Simulation summary

compound & space group & method & result \\
\hline
PdY4PS2 & P2/m & r2SCAN & states at the Fermi level per eV per atom of its element (Y 4d) 0.71; states at the Fermi level per eV per atom of its element (Pd 4d) 0.12; states at the Fermi level per eV per atom of its element (P 3p) 0.069; states at the Fermi level per eV per atom of its element (S 3p) 0.039 \\
GaMoNb & I4mm & r2SCAN & formation energy -0.22 eV per atom \\
TaSiSe & P4/nmm & r²SCAN+rVV10 & mean Bader basin volume (Ta) 14.3 Å³; mean Bader basin volume (Si) 14.4 Å³; mean Bader basin volume (Se) 26.5 Å³ \\
In12PdY4 & Im-3m & r2SCAN & electrons per atom (filled shells, In 5p) 2.0; band centre from the Fermi level (filled shells, In 5p) -3.27 eV \\